DFT results

crystal & symmetry & system & method & remark & result \\
\hline
monoclinic ZrO2 & P2_1/c, no. 14 & nickel interstitial defect, in the growth that favours it most, with chemical potentials relative to the elements of 0 eV for Ni & r2SCAN with HSE06 band edges & a lower state may be missing; an unsure finite-size correction; not checked against measurements & E_form at the VBM (q = +4) -4.06 eV \\
α-Al2O3 & - & silver replacing aluminum, in the growth that favours it most, with chemical potentials relative to the elements of 0 eV for Ag and -6.62 eV for Al & r2SCAN with HSE06 band edges & not checked against measurements & E_form at the VBM (q = +2) 0.40 eV; E_form at the VBM (q = +1) 1.57 eV; E_form at the VBM (q = 0) 3.35 eV; E_form at the VBM (q = -1) 6.64 eV; E_form at the VBM (q = -2) 10.70 eV; defect formation energy E^f for a mid-gap Fermi level 2.59 eV \\
alpha-GeTe & R3m & Ru on Ge's site, in the growth that favours it most, with chemical potentials relative to the elements of -1.07 eV for Ru and 0 eV for Ge & r2SCAN+rVV10 with HSE06 band edges & not checked against measurements & E_form at the VBM (q = 0) 1.93 eV; E_form at the VBM (q = -1) 2.71 eV; E_form at the VBM (q = -2) 2.78 eV; E_form at the VBM (q = -3) 3.07 eV; E_form at the VBM (q = -4) 3.66 eV; defect formation energy E^f for a mid-gap Fermi level 1.93 eV \\
alpha-quartz GeO2 & P3_121, no. 152 & titanium interstitial defect, with the pure elements as reservoirs & HSE06 & a lower state may be missing; a hybrid suits this metal reservoir poorly; not checked against measurements & E_form at the VBM (q = 0) -0.99 eV \\
zinc-blende GeSi & F-43m, no. 216 & antimony replacing germanium, in the growth that favours it most, with chemical potentials relative to the elements of 0 eV for Sb and 0 eV for Ge & r2SCAN with HSE06 band edges + a hydrogenic model with r2SCAN's band mass & not checked against measurements & E_form at the VBM (q = 0) 1.35 eV \\
ZnInGaO4 & R3m & Pt on Ga's site, in the growth that favours it most, with chemical potentials relative to the elements of 0 eV for Pt and -3.53 eV for Ga & r2SCAN with HSE06 band edges & not checked against measurements & E_form at the VBM (q = +1) 1.03 eV; E_form at the VBM (q = 0) 2.17 eV; E_form at the VBM (q = -1) 4.31 eV; defect formation energy E^f for a mid-gap Fermi level 2.17 eV \\
HfZrO4 & P2_1, no. 4 & phosphorus replacing hafnium, an ordered alloy, in the growth that favours it most, with chemical potentials relative to the elements of 0 eV for P and -4.33 eV for Hf & r2SCAN with HSE06 band edges & not checked against measurements & E_form at the VBM (q = +1) -0.29 eV; E_form at the VBM (q = 0) 3.29 eV; E_form at the VBM (q = -1) 6.26 eV; defect formation energy E^f for a mid-gap Fermi level 2.56 eV \\
3R-MoS2 & R3m & As on Mo's site, in the growth that favours it most, with chemical potentials relative to the elements of -0.43 eV for As and -2.97 eV for Mo & r2SCAN+rVV10 with HSE06 band edges & the defect may not keep this charge in a larger cell; an unsure finite-size correction; not checked against measurements & E_form at the VBM (q = -3) 6.74 eV \\
Ge4Se3S & P-1, no. 2 & hafnium replacing germanium, an ordered alloy, on the 2i site with 1 S + 2 Se neighbours at a mean 2.53 Å, in the growth that favours it most, with chemical potentials relative to the elements of -4.21 eV for Hf and 0 eV for Ge & r2SCAN+rVV10 with HSE06 band edges & a lower state may be missing; not checked against measurements & E_form at the VBM (q = +2) 1.76 eV; E_form at the VBM (q = +1) 2.49 eV; defect formation energy E^f for a mid-gap Fermi level 3.21 eV \\
3C-SiC & F-43m, no. 216 & manganese interstitial defect, in the growth that favours it most, with chemical potentials relative to the elements of -0.39 eV for Mn & r2SCAN with HSE06 band edges & a lower state may be missing; not checked against measurements & E_form at the VBM (q = +2) 2.52 eV; E_form at the VBM (q = +1) 3.87 eV; defect formation energy E^f for a mid-gap Fermi level 4.75 eV \\
α-As2Te3 & C2/m, no. 12 & hafnium replacing arsenic, on the 4i site with 6 Te neighbours at a mean 2.87 Å, in the growth that favours it most, with chemical potentials relative to the elements of -2.98 eV for Hf and 0 eV for As & r2SCAN+rVV10 with HSE06 band edges & not converged with the cell's size; not checked against measurements & E_form at the VBM (q = -1) 1.73 eV \\
2H-WSe2 & P6_3/mmc, no. 194 & antimony replacing tungsten, in the growth that favours it most, with chemical potentials relative to the elements of -0.71 eV for Sb and -1.82 eV for W & r2SCAN+rVV10 with HSE06 band edges & the defect may not keep this charge in a larger cell; not checked against measurements & E_form at the VBM (q = -3) 7.18 eV \\
rhombohedral YOF & R-3m, no. 166 & arsenic replacing fluorine, in the growth that favours it most, with chemical potentials relative to the elements of 0 eV for As and -4.97 eV for F & r2SCAN with HSE06 band edges & an unsure finite-size correction; not checked against measurements & E_form at the VBM (q = +4) -6.03 eV; E_form at the VBM (q = +3) -3.10 eV \\
MgAl2O4 spinel & - & fluorine interstitial defect, in the growth that favours it most, with chemical potentials relative to the elements of -3.19 eV for F & r2SCAN with HSE06 band edges & a lower state may be missing; not checked against measurements & E_form at the VBM (q = +1) 1.63 eV; E_form at the VBM (q = 0) 4.57 eV; E_form at the VBM (q = -1) 7.05 eV; defect formation energy E^f for a mid-gap Fermi level 3.46 eV \\
Cu2O & Pn-3m, no. 224 & zinc interstitial defect, in the growth that favours it most, with chemical potentials relative to the elements of -1.71 eV for Zn & r2SCAN with HSE06 band edges & a lower state may be missing; the guest may have taken a host atom's site; not checked against measurements & E_form at the VBM (q = +2) 2.00 eV \\
rhombohedral BaTiO3 & R3m, no. 160 & copper replacing barium, in the growth that favours it most, with chemical potentials relative to the elements of 0 eV for Cu and -5.33 eV for Ba & r2SCAN with HSE06 band edges & not checked against measurements & E_form at the VBM (q = +1) 0.00 eV; E_form at the VBM (q = 0) 1.57 eV; E_form at the VBM (q = -1) 4.22 eV; defect formation energy E^f for a mid-gap Fermi level 1.57 eV \\
GaSb-I & - & zinc replacing gallium, in the growth that favours it most, with chemical potentials relative to the elements of 0 eV for Zn and -0.3 eV for Ga & r2SCAN+rVV10 with HSE06 band edges + a hydrogenic model with r2SCAN's band mass & an unsure finite-size correction; not checked against measurements & E_form at the VBM (q = 0) 0.29 eV \\
sinoite (Si2ON2) & - & gallium replacing silicon, in the growth that favours it most, with chemical potentials relative to the elements of -0.27 eV for Ga and -1.69 eV for Si & r2SCAN with HSE06 band edges & an unsure finite-size correction; not checked against measurements & E_form at the VBM (q = -3) 16.68 eV \\
alpha-SnO & - & manganese replacing tin, in the growth that favours it most, with chemical potentials relative to the elements of -1.19 eV for Mn and 0 eV for Sn & r2SCAN+rVV10 with HSE06 band edges & an unsure finite-size correction; the defect may not keep this charge in a larger cell; not checked against measurements & E_form at the VBM (q = -1) 1.73 eV \\
ferroelectric LiNbO3 & - & tantalum interstitial defect, in the growth that favours it most, with chemical potentials relative to the elements of -2.05 eV for Ta & r2SCAN with HSE06 band edges & a lower state may be missing; not checked against measurements & E_form at the VBM (q = +4) -13.25 eV; E_form at the VBM (q = +3) -8.86 eV \\
GeSi3 & P-4m2, no. 115 & boron interstitial defect, an ordered alloy, in the growth that favours it most, with chemical potentials relative to the elements of -0.06 eV for B & r2SCAN with HSE06 band edges & a lower state may be missing; not checked against measurements & E_form at the VBM (q = 0) 4.07 eV; E_form at the VBM (q = -1) 4.79 eV; E_form at the VBM (q = -2) 6.21 eV \\
wurtzite AlN & P63mc & P on Al's site, in the growth that favours it most, with chemical potentials relative to the elements of 0 eV for P and -2.23 eV for Al & r2SCAN with HSE06 band edges & not checked against measurements & E_form at the VBM (q = +2) -4.35 eV; E_form at the VBM (q = +1) 0.40 eV; E_form at the VBM (q = 0) 3.77 eV; E_form at the VBM (q = -1) 8.65 eV; E_form at the VBM (q = -2) 13.32 eV; defect formation energy E^f for a mid-gap Fermi level 1.25 eV \\
γ-InSe & R3m, no. 160 & fluorine interstitial defect, in the growth that favours it most, with chemical potentials relative to the elements of -3.59 eV for F & r2SCAN+rVV10 with HSE06 band edges & a lower state may be missing; not checked against measurements & E_form at the VBM (q = -1) 0.98 eV; defect formation energy E^f for a mid-gap Fermi level 0.41 eV \\
cubic Sc2O3 & Ia-3 & S on O's site, in the growth that favours it most, with chemical potentials relative to the elements of 0 eV for S and -2.6 eV for O & r2SCAN with HSE06 band edges & an unsure finite-size correction; not checked against measurements & E_form at the VBM (q = +6) -6.03 eV; E_form at the VBM (q = +5) -5.04 eV; E_form at the VBM (q = +4) -4.50 eV \\